Q: What does DFT-PBEsol give for the (001) face of orthorhombic Nb3CN2 (space group Immm, no. 71) (18.8 Å slab)?
A: The work function is 3.46 eV.

Task: estimate the DFT-PBE result for a film with its surfaces parallel to the (111) planes of In (indium) (approximately 8 Å thick).
Answer: work function 3.83 eV

Q: What does DFT-PBEsol give for the (010) face of orthorhombic TiTaCoAl3 (space group Amm2, no. 38) (7.5 Å slab)?
A: The work function is 4.04 eV.

Task: estimate the PBE+D3(BJ) result for a nanosheet of monoclinic HgPBr (space group Cm, no. 8) (3-layer) (remark: doubtful).
Answer: work function 3.35 eV

Q: What does MS2 give for a nanosheet of monoclinic NbW2S5Se (space group Cm, no. 8) (2-layer) (remark: doubtful)?
A: The work function is 5.77 eV.

Q: What does PBE+D3(BJ) give for a sheet of NbMoS4 (space group Cm) (3 layers)?
A: The work function is 6.05 eV.

Q: What does DFT-PBEsol give for the (110) face of monoclinic CoCu2 (space group C2/m, no. 12) (9.4 Å slab)?
A: The work function is 4.35 eV.

Task: estimate the DFT-PBE result for the (001) face of rutile iridium oxide (4.8 Å slab).
Answer: work function 4.83 eV

Task: estimate the DFT (r2SCAN) result for the (110) face of MgAgAs-type YAuPb (14.3 Å slab).
Answer: work function 3.81 eV

Task: estimate the PW91 result for a (0001) film of TaSi2 (about 9 Å thick, with W for the outermost Ta).
Answer: work function 4.59 eV

Task: estimate the DFT (r2SCAN) result for the (100) face of monoclinic Ta5NbC6 (space group C2/m, no. 12) (9.4 Å slab).
Answer: work function 3.96 eV

Q: What does DFT (r2SCAN) give for the (0001) face of rhombohedral GaAs (gallium arsenide) (space group R-3m, no. 166) (13.3 Å slab)?
A: The work function is 4.13 eV.
Experiment gives GaAs (zincblende, F-43m) a work function of 4.7 eV (300 K).

Task: estimate the DFT-PBE result for the (10-10) face of rhombohedral Hf2CO (space group R-3m, no. 166) (5.6 Å slab).
Answer: work function 3.63 eV

Q: What does DFT (r2SCAN) give for the (110) face of alpha-molybdenum monoboride (4.4 Å slab)?
A: The work function is 4.70 eV.

Q: What does DFT-PBEsol give for the (110) surface of Ni2CuAl (space group Pmm2) (4.2 Å film)?
A: The work function is 4.89 eV.

Q: What does DFT-PBE give for the (001) face of monoclinic CoAl2 (space group P2/m, no. 10) (6.3 Å slab)?
A: The work function is 4.41 eV.

Q: What does DFT (LDA) give for the (0001) face of hexagonal Sn (tin) (space group P63/mmc, no. 194) (15.4 Å film with H-terminated surfaces)?
A: The work function is 4.50 eV.

Task: estimate the DFT-PBEsol result for the (11-20) surface of TiSnSe (space group P3m1) (6.7 Å film).
Answer: work function 4.32 eV

Task: estimate the PBE+D3 result for the (110) face of B2 CuZn (6.2 Å slab).
Answer: work function 4.61 eV

Task: estimate the DFT-PBEsol result for the (110) face of half-Heusler MgCuSn (6.5 Å slab).
Answer: work function 4.21 eV

Q: What does DFT (LDA) give for a nanosheet of rhombohedral GeIn2Te4 (space group R3m, no. 160) (1-layer slab) (remark: doubtful)?
A: The work function is 5.27 eV.

Task: estimate the PBE+rVV10L result for a film with its surfaces parallel to the (100) planes of KMgBi (approximately 7 Å thick, indexed in the ordered unit cell, with Hg on the outermost K sites).
Answer: work function 4.36 eV

Task: estimate the PBEsol+D3(BJ) result for the (311) face of antifluorite magnesium germanide (space group Fm-3m, no. 225) (9.6 Å slab).
Answer: work function 4.07 eV

Q: What does DFT-PBEsol give for the (100) face of monoclinic TiMoGe2Si2 (space group C2, no. 5) (4.2 Å slab)?
A: The work function is 4.63 eV.